{"compound": "bare RuAl(110) surface", "system": "O atom (in C5CrO5; bonded to C and Cr) of reacted Cr(CO)6 (split into C5CrO5 (on Al and Ru) and CO (on Al and Ru)), adsorbed at a surface density of 1.00 × 10¹⁴ per cm²", "method": "RPBE ΔSCF on r2SCAN+rVV10 geometries", "remark": "its lab check passed, but had no case like this; other products may be lower", "O 1s BE (vs. EF, one-point calibration to experiment) [eV]": 530.99}
{"compound": "gas-phase reaction InMe2(iPr-amd) → InMe2 + iPr-amd", "system": "iPr-amd: N,N'-diisopropylacetamidinato", "method": "ωB97M(2)//PBE0-D3(BJ)", "remark": "not checked against measurements", "bond dissociation enthalpy at 298 K [kJ mol⁻¹]": 374.3}
{"compound": "gaseous SiCl4(PMe3)", "method": "PBE0-D3(BJ)", "total dipole moment [D]": 7.41, "HOMO level [eV]": -7.60, "calculated HOMO-LUMO separation [eV]": 6.73, "zero-point vibrational correction [kJ mol⁻¹]": 320.3, "S° at T = 298 K [J/(mol K)]": 486, "strongest infrared absorption peak, harmonic wavenumber [cm^-1]": 537}
{"compound": "Si(001)-(2×1):Cl", "system": "reaction SiCl2(g) + Cl* → SiCl3* (insertion in a surface bond) at a surface Si atom, 2.36 nm² supercell", "method": "transition-state theory on ωB97M-V//r2SCAN+rVV10 with a CCSD(T) cluster correction", "remark": "not checked against measurements", "base-10 logarithm of the per-site rate (s⁻¹, per free site) of barrier crossing from the gas at 1 Torr and 400 °C": -1.4, "base-10 logarithm of the per-site rate (s⁻¹, per free site) of barrier crossing from the gas at 1 Torr and 600 °C": -0.8, "base-10 logarithm of the per-site rate (s⁻¹, per free site) of barrier crossing from the gas at 1 Torr and 800 °C": -0.3, "base-10 logarithm of the per-site rate (s⁻¹, per free site) of barrier crossing from the gas at 1 Torr and 1000 °C": 0.0, "log10 of the rate constant in s⁻¹ from the adsorbed state at 400 °C": 7.4, "log10 of the rate constant in s⁻¹ from the adsorbed state at 600 °C": 8.3}